DFT results

Cd2SSe (I41/amd), at 2 GPa | optB88-vdW | cell volume per atom 21.4 Å3/atom
Br2ILa (Cmc21, #36), +2% [100] uniaxial strain | optB88-vdW | cell volume per atom 34.8 Å3/atom
ordered Ba0.5Sr0.5ZrO3 (Imm2, #44) | DFT (LDA) | cell volume per atom 13.9 Å3/atom
IrRu (Pm-3m, #221) | DFT-r2SCAN | cell volume per atom 14.7 Å3/atom